amorphous Ga-Zn oxide (Ga:Zn = 2:1), Ga atom (bonded to 6 O; to 5 O without the defect; 2.70 Å from the defect) at an O vacancy holding two H (charge +2; as one H on metal and a hydroxyl; the missing O was bonded to 2 Ga and 1 Zn; nearest metals Ga at 1.7 Å, Zn at 2.0 Å, Ga at 2.5 Å, Zn at 2.9 Å and Ga at 3.1 Å)
functional: r2SCAN
remark: not checked against measurements; a learned potential made the glass; includes a lasting rearrangement of the glass; without the cell's charged background, about 0.2 eV higher per unit of positive charge; with the core hole its sign may differ
initial-state Ga 1s binding-energy shift (relative to its element's mean in the defect-free film): 0.26 eV
initial-state Ga 1s binding-energy shift (relative to the same atom without the defect): 0.26 eV